Relaxed structures from a DFT study of N on As's site at the B core of the 90° Shockley partial in BAs (F-43m)

They can include metastable forms and reference structures, such as a clean host or a free molecule. Learned potentials proposed many of the starting structures, and made any amorphous part.

The defect in the dipole's cell (As287B288N, charge +2), relaxed in r2SCAN:
576
Lattice="16.5858 -16.6472 0.0114 18.557 16.6472 -0.0169 0 0 13.5337" pbc="T T T"
As 17.334 -14.203 0.025
B 19.251 -13.497 0.022
As 13.289 -11.439 0.017
As 19.158 -11.425 0.017
B 15.243 -10.737 0.019
B 21.079 -10.713 0.008
As 9.282 -8.677 0.017
As 15.205 -8.654 0.014
As 21.044 -8.655 0.009
B 17.164 -7.967 0.014
As 17.18 -5.89 0.013
As 22.987 -5.916 0.008
B 24.932 -5.262 0.023
B 7.26 -5.171 0.008
B 13.263 -5.173 0.007
B 19.144 -5.206 0.011
As 24.964 -3.209 0.032
As 13.341 -3.083 0.006
As 19.224 -3.131 0.01
B 21.195 -2.453 0.002
B 3.208 -2.431 0.024
B 15.355 -2.413 0.008
As 15.57 -0.337 0.019
B 0.982 0.356 0.032
B 6.751 0.403 0.033
B 17.554 0.351 0.003
As 17.782 2.424 0.007
As 30 2.379 0.016
B 25.822 3.014 0.036
B 19.775 3.116 0.006
B 31.943 3.13 0.011
As 25.848 5.134 0.016
As 14.073 5.234 0.008
As 19.887 5.193 0.006
B 27.84 5.846 0.005
B 16.018 5.903 0.006
B 21.871 5.873 0.009
B 10.257 5.968 -0.007
As 10.255 8 0.002
As 16.052 7.965 0.007
As 21.904 7.962 0.006
B 12.196 8.644 0.019
B 17.993 8.659 0.003
B 23.875 8.653 0.01
As 12.184 10.684 0.034
As 17.974 10.731 0.001
As 23.858 10.753 0.002
B 14.107 11.376 -0.003
B 19.912 11.431 0.001
As 19.831 13.508 0.001
B 15.942 14.181 -0.007
B 26.905 -2.582 0.11
As 2.978 -0.34 0.065
B 11.607 0.572 0.263
As 27.213 -0.586 0.414
B 9.958 0.57 0.928
As 9.338 2.557 1.438
As 29.491 -0.553 1.545
B 10.278 -5.121 1.647
As 10.303 -2.995 1.584
B 5.587 3.197 1.648
B 7.376 5.955 1.645
As 14.414 -14.211 1.712
B 16.343 -13.499 1.714
As 16.242 -11.426 1.709
As 22.055 -11.397 1.688
B 12.259 -10.78 1.708
B 18.18 -10.732 1.708
As 12.238 -8.667 1.7
As 18.14 -8.66 1.705
As 23.94 -8.651 1.68
B 8.29 -7.964 1.708
B 14.214 -7.967 1.707
B 20.083 -7.969 1.703
B 25.877 -7.999 1.703
As 25.874 -5.969 1.71
As 14.231 -5.872 1.706
As 20.096 -5.902 1.702
As 8.29 -5.837 1.696
B 16.214 -5.194 1.706
B 22.045 -5.224 1.702
As 22.111 -3.155 1.7
As 4.243 -3.1 1.713
As 16.294 -3.113 1.707
B 29.702 -2.58 1.697
B 24.062 -2.494 1.716
B 6.203 -2.359 1.718
B 18.284 -2.429 1.701
B 12.382 -2.345 1.676
As 18.478 -0.354 1.69
As 24.235 -0.409 1.683
B 20.48 0.339 1.668
B 14.687 0.371 1.719
B 33.231 0.35 1.684
As 14.867 2.448 1.685
As 20.737 2.409 1.69
As 3.685 2.458 1.683
B 28.875 2.985 1.705
B 16.841 3.128 1.692
B 22.775 3.074 1.692
B 11.183 3.294 1.687
As 28.83 5.123 1.696
As 16.961 5.199 1.697
As 22.856 5.166 1.697
As 11.206 5.31 1.695
B 24.858 5.832 1.717
B 13.142 5.935 1.7
B 18.924 5.89 1.697
As 13.16 7.975 1.708
As 18.964 7.967 1.696
As 24.877 7.955 1.702
B 15.091 8.657 1.699
B 20.924 8.662 1.696
As 15.073 10.713 1.698
As 20.909 10.747 1.694
B 16.994 11.419 1.693
B 22.864 11.457 1.694
As 16.917 13.488 1.687
B 18.828 14.201 1.69
As 18.615 16.293 1.697
B 27.805 -5.318 1.757
As 27.799 -3.289 1.8
As 6.047 -0.256 1.841
As 12.725 -0.268 1.751
B 3.978 0.378 1.754
As 26.738 2.315 1.777
B 26.191 0.283 1.941
As 9.836 -0.223 2.994
B 8.357 3.276 3.219
B 9.392 -2.292 3.283
As 32.278 -0.381 3.343
B 23.299 0.302 3.345
B 30.237 0.313 3.317
As 8.338 5.298 3.319
As 17.354 -14.201 3.397
B 19.275 -13.491 3.395
As 13.286 -11.444 3.399
As 19.163 -11.427 3.397
B 15.243 -10.742 3.4
B 21.084 -10.729 3.393
As 9.28 -8.68 3.398
As 15.206 -8.658 3.398
As 21.045 -8.671 3.392
B 11.25 -7.95 3.386
B 17.166 -7.97 3.398
B 22.976 -7.993 3.383
As 17.181 -5.893 3.396
As 22.976 -5.949 3.39
As 11.257 -5.828 3.367
B 24.914 -5.319 3.396
B 13.252 -5.155 3.396
B 19.144 -5.208 3.395
B 7.306 -5.11 3.394
As 24.927 -3.299 3.4
As 30.641 -3.207 3.408
As 13.308 -3.057 3.402
As 19.221 -3.134 3.392
As 7.294 -2.969 3.385
B 21.185 -2.451 3.389
B 3.2 -2.43 3.396
B 15.338 -2.403 3.402
As 21.346 -0.373 3.373
As 2.979 -0.336 3.405
As 15.55 -0.328 3.434
B 1.002 0.359 3.385
B 11.779 0.404 3.424
B 17.559 0.353 3.406
As 17.783 2.426 3.387
As 23.71 2.363 3.415
As 29.971 2.388 3.378
As 12.027 2.488 3.371
As 6.483 2.558 3.381
B 13.972 3.146 3.39
B 19.779 3.114 3.383
B 31.934 3.121 3.38
As 25.842 5.129 3.434
As 14.065 5.212 3.39
As 19.891 5.194 3.386
B 27.839 5.839 3.396
B 16.013 5.892 3.389
B 21.876 5.877 3.387
B 10.256 5.967 3.379
As 10.255 7.995 3.391
As 16.049 7.957 3.388
As 21.913 7.971 3.385
B 12.196 8.639 3.404
B 17.99 8.656 3.387
B 23.889 8.672 3.389
As 12.19 10.673 3.423
As 17.973 10.728 3.384
As 23.885 10.786 3.382
B 14.103 11.385 3.397
B 19.909 11.429 3.383
As 19.829 13.505 3.378
B 15.938 14.183 3.376
B 26.824 -2.594 3.509
B 25.811 3.008 3.478
B 6.924 0.564 3.674
As 26.511 -0.591 3.814
B 8.566 0.559 4.384
As 24.221 -0.567 4.93
As 9.202 2.52 4.929
As 10.29 -2.997 5.032
B 33.225 0.349 5.044
B 7.381 5.94 5.043
As 14.409 -14.214 5.09
B 16.352 -13.505 5.095
As 16.243 -11.432 5.093
As 22.048 -11.395 5.095
B 12.283 -10.746 5.09
B 18.182 -10.74 5.093
As 18.139 -8.668 5.09
As 23.943 -8.662 5.074
As 12.253 -8.648 5.08
B 8.287 -7.967 5.089
B 14.222 -7.956 5.087
B 20.082 -7.983 5.088
B 25.876 -7.991 5.092
As 25.875 -5.958 5.099
As 14.236 -5.866 5.084
As 20.089 -5.919 5.087
As 8.289 -5.842 5.082
B 22.034 -5.254 5.083
B 27.809 -5.305 5.125
B 16.218 -5.191 5.087
B 10.271 -5.121 5.062
As 22.081 -3.2 5.081
As 4.221 -3.12 5.08
As 16.301 -3.112 5.087
B 24.02 -2.581 5.076
B 29.66 -2.505 5.087
B 6.157 -2.368 5.075
B 18.289 -2.426 5.084
B 12.335 -2.343 5.114
As 18.487 -0.35 5.091
As 29.479 -0.41 5.054
B 20.467 0.345 5.073
B 3.847 0.373 5.114
B 14.574 0.376 5.138
As 14.881 2.443 5.09
As 20.718 2.417 5.083
As 3.653 2.461 5.088
B 16.852 3.122 5.083
B 22.741 3.096 5.084
B 28.956 3.089 5.096
B 5.54 3.21 5.091
B 11.132 3.179 5.059
As 11.18 5.239 5.066
As 16.961 5.197 5.081
As 22.845 5.18 5.084
As 28.88 5.178 5.083
B 13.123 5.902 5.083
B 18.925 5.886 5.079
B 24.844 5.856 5.1
As 13.149 7.953 5.089
As 18.964 7.963 5.078
As 24.871 7.965 5.085
B 15.086 8.64 5.08
B 20.922 8.655 5.078
As 15.074 10.695 5.078
As 20.904 10.739 5.073
B 16.993 11.418 5.075
B 22.856 11.443 5.072
As 16.923 13.491 5.069
B 18.837 14.203 5.069
As 18.633 16.295 5.055
As 27.797 -3.273 5.161
As 5.797 -0.284 5.156
As 12.497 -0.254 5.224
As 26.987 2.35 5.165
B 27.529 0.308 5.327
As 8.671 -0.261 6.387
B 9.135 -2.326 6.66
As 21.426 -0.381 6.729
As 32.357 -0.374 6.745
B 23.478 0.304 6.701
B 30.415 0.307 6.714
As 23.749 2.373 6.745
B 8.361 3.237 6.712
As 8.335 5.268 6.735
As 17.353 -14.203 6.798
B 19.279 -13.496 6.804
As 13.291 -11.438 6.783
As 19.167 -11.427 6.789
B 15.245 -10.737 6.785
B 21.089 -10.721 6.789
As 9.281 -8.675 6.783
As 15.206 -8.654 6.78
As 21.05 -8.663 6.784
B 11.254 -7.958 6.77
B 17.165 -7.967 6.781
B 22.988 -7.986 6.774
As 17.18 -5.889 6.779
As 22.992 -5.929 6.778
As 11.269 -5.844 6.75
B 24.933 -5.263 6.789
B 7.256 -5.172 6.773
B 13.261 -5.167 6.777
B 19.144 -5.206 6.777
As 24.964 -3.21 6.798
As 30.642 -3.223 6.762
As 7.187 -3.077 6.762
As 13.336 -3.076 6.777
As 19.223 -3.13 6.776
B 21.195 -2.453 6.769
B 3.211 -2.43 6.786
B 15.351 -2.408 6.779
As 2.979 -0.338 6.82
As 15.565 -0.333 6.79
B 0.986 0.355 6.795
B 6.743 0.392 6.83
B 17.55 0.353 6.773
As 17.774 2.425 6.782
As 30.002 2.379 6.782
As 6.509 2.483 6.78
As 12.063 2.559 6.786
B 25.822 3.015 6.802
B 19.77 3.117 6.777
B 31.946 3.13 6.775
B 13.995 3.182 6.777
As 25.848 5.135 6.783
As 14.078 5.232 6.777
As 19.885 5.193 6.774
B 27.84 5.847 6.771
B 10.255 5.943 6.759
B 16.02 5.905 6.774
B 21.869 5.873 6.776
As 10.254 7.977 6.763
As 16.053 7.965 6.773
As 21.904 7.961 6.772
B 12.192 8.637 6.783
B 17.994 8.66 6.77
B 23.874 8.653 6.776
As 12.183 10.677 6.799
As 17.975 10.732 6.767
As 23.857 10.751 6.767
B 14.105 11.375 6.763
B 19.913 11.432 6.766
As 19.834 13.509 6.765
B 15.942 14.181 6.758
B 26.905 -2.582 6.876
B 11.621 0.573 7.039
As 27.213 -0.586 7.18
B 9.972 0.563 7.712
As 29.492 -0.554 8.31
B 10.273 -5.122 8.421
As 10.292 -2.992 8.355
As 24.235 -0.409 8.449
B 20.479 0.339 8.434
B 33.231 0.349 8.448
As 9.339 2.524 8.398
B 7.391 5.921 8.443
As 14.414 -14.211 8.476
B 16.344 -13.5 8.48
As 16.243 -11.427 8.476
As 22.065 -11.416 8.48
B 12.259 -10.78 8.473
B 18.181 -10.733 8.476
As 12.238 -8.667 8.465
As 18.141 -8.661 8.471
As 23.947 -8.673 8.465
B 8.289 -7.965 8.475
B 14.214 -7.967 8.473
B 20.084 -7.969 8.471
B 25.878 -8.005 8.465
As 25.874 -5.973 8.473
As 14.23 -5.871 8.472
As 20.097 -5.902 8.469
As 8.286 -5.838 8.462
B 27.804 -5.32 8.521
B 16.213 -5.193 8.472
B 22.046 -5.225 8.465
As 22.111 -3.155 8.465
As 4.231 -3.112 8.48
As 16.293 -3.112 8.474
B 29.702 -2.581 8.463
B 24.062 -2.495 8.482
B 6.188 -2.379 8.485
B 18.283 -2.428 8.467
B 12.378 -2.339 8.456
As 18.477 -0.354 8.458
As 12.726 -0.258 8.535
B 3.946 0.367 8.524
B 14.687 0.374 8.499
As 26.738 2.315 8.542
As 20.737 2.41 8.457
As 3.693 2.452 8.501
As 14.859 2.45 8.489
B 28.875 2.985 8.47
B 16.836 3.128 8.481
B 22.775 3.074 8.459
B 5.61 3.171 8.505
B 11.18 3.298 8.452
As 28.83 5.123 8.461
As 16.959 5.199 8.467
As 22.856 5.166 8.463
As 11.206 5.311 8.464
B 24.858 5.832 8.483
B 13.141 5.936 8.468
B 18.923 5.889 8.465
As 13.16 7.974 8.473
As 18.963 7.966 8.463
As 24.875 7.954 8.468
B 15.091 8.657 8.465
B 20.922 8.659 8.462
As 15.072 10.713 8.464
As 20.905 10.743 8.46
B 16.994 11.419 8.459
B 22.859 11.449 8.46
As 16.917 13.487 8.452
B 18.828 14.2 8.455
As 18.614 16.291 8.459
As 27.799 -3.291 8.565
As 5.981 -0.287 8.589
B 26.192 0.283 8.706
As 9.88 -0.221 9.715
B 22.973 -7.988 10.148
As 11.257 -5.831 10.134
B 9.365 -2.321 10.074
As 21.348 -0.372 10.138
As 32.279 -0.381 10.109
B 23.3 0.302 10.111
B 30.237 0.312 10.082
As 29.969 2.387 10.143
B 31.931 3.12 10.144
As 8.359 5.279 10.14
As 23.879 10.779 10.149
B 19.907 11.425 10.15
As 19.822 13.5 10.145
B 15.939 14.182 10.142
As 17.34 -14.204 10.17
B 19.256 -13.495 10.176
As 13.285 -11.445 10.164
As 19.159 -11.428 10.167
B 15.241 -10.742 10.165
B 21.082 -10.73 10.164
As 9.279 -8.681 10.164
As 15.205 -8.659 10.162
As 21.042 -8.67 10.16
B 11.25 -7.953 10.153
B 17.164 -7.97 10.162
As 17.181 -5.893 10.161
As 22.974 -5.944 10.154
B 24.914 -5.32 10.159
B 13.252 -5.158 10.163
B 19.143 -5.206 10.159
B 7.3 -5.122 10.163
As 24.928 -3.298 10.165
As 30.64 -3.206 10.174
As 13.31 -3.06 10.17
As 19.222 -3.133 10.157
As 7.27 -2.985 10.159
B 3.192 -2.438 10.165
B 15.34 -2.405 10.171
B 21.185 -2.45 10.153
As 2.959 -0.346 10.175
As 15.553 -0.331 10.206
B 0.989 0.356 10.154
B 11.777 0.425 10.222
B 17.561 0.352 10.176
As 17.787 2.425 10.161
As 23.712 2.363 10.181
As 11.925 2.517 10.189
B 25.812 3.008 10.244
B 19.782 3.114 10.153
B 13.912 3.154 10.195
As 25.842 5.129 10.2
As 14.058 5.217 10.162
As 19.891 5.193 10.153
B 27.839 5.838 10.162
B 16.009 5.891 10.158
B 21.876 5.875 10.154
B 10.261 5.981 10.153
As 10.253 8.009 10.154
As 16.046 7.957 10.155
As 21.911 7.969 10.152
B 12.198 8.64 10.169
B 17.989 8.653 10.154
B 23.887 8.668 10.156
As 12.189 10.675 10.188
As 17.97 10.726 10.151
B 14.104 11.385 10.163
B 26.825 -2.595 10.274
As 6.593 2.514 10.252
B 6.842 0.443 10.388
B 8.545 3.199 10.459
As 26.512 -0.591 10.58
B 8.413 0.155 10.968
As 24.222 -0.566 11.696
As 12.253 -8.651 11.846
As 23.935 -8.638 11.84
As 14.238 -5.87 11.849
B 22.031 -5.248 11.846
B 10.271 -5.131 11.831
As 22.08 -3.195 11.846
As 10.293 -3.005 11.803
B 24.02 -2.581 11.842
As 29.479 -0.41 11.821
B 20.47 0.344 11.839
B 33.221 0.348 11.813
As 20.725 2.416 11.85
N 9.278 3.001 11.799
B 16.845 3.122 11.849
B 10.799 3.211 11.832
As 16.96 5.196 11.848
As 11.178 5.287 11.838
B 18.925 5.885 11.846
B 7.377 5.966 11.812
As 18.962 7.962 11.845
B 15.087 8.641 11.847
B 20.921 8.652 11.845
As 15.073 10.697 11.845
As 20.9 10.735 11.841
B 16.993 11.417 11.842
B 22.852 11.435 11.841
As 16.921 13.491 11.837
B 18.835 14.2 11.838
As 18.628 16.293 11.826
As 14.398 -14.214 11.856
B 16.335 -13.506 11.861
As 16.236 -11.431 11.859
As 22.047 -11.4 11.856
B 12.283 -10.748 11.856
B 18.175 -10.738 11.858
As 18.135 -8.666 11.855
B 8.288 -7.97 11.857
B 14.222 -7.959 11.853
B 20.077 -7.977 11.851
B 25.875 -7.987 11.858
As 25.874 -5.952 11.865
As 20.087 -5.915 11.851
As 8.287 -5.846 11.851
B 27.81 -5.305 11.892
B 16.219 -5.194 11.852
As 27.797 -3.272 11.928
As 4.206 -3.13 11.852
As 16.304 -3.116 11.852
B 29.661 -2.506 11.854
B 6.141 -2.385 11.854
B 18.292 -2.427 11.85
B 12.339 -2.347 11.88
As 18.491 -0.352 11.858
As 5.753 -0.304 11.939
B 3.819 0.368 11.885
B 14.573 0.374 11.907
As 26.986 2.349 11.932
As 14.865 2.444 11.857
As 3.636 2.456 11.858
B 22.745 3.095 11.851
B 28.955 3.088 11.863
B 5.53 3.183 11.857
As 22.846 5.18 11.851
As 28.879 5.177 11.85
B 13.126 5.909 11.853
B 24.844 5.855 11.868
As 13.147 7.962 11.857
As 24.87 7.964 11.853
As 12.496 -0.257 12.002
B 27.53 0.307 12.094
As 8.66 -0.237 13.087
B 8.54 3.245 13.139
B 9.144 -2.328 13.414
B 11.255 -7.962 13.535
B 22.978 -7.966 13.535
As 11.271 -5.851 13.517
As 30.642 -3.221 13.53
As 7.188 -3.074 13.531
As 21.427 -0.381 13.496
As 32.356 -0.373 13.515
B 23.479 0.303 13.468
B 30.414 0.307 13.482
As 23.75 2.372 13.512
As 6.596 2.506 13.466
As 11.986 2.574 13.512
B 13.949 3.186 13.514
As 8.34 5.306 13.478
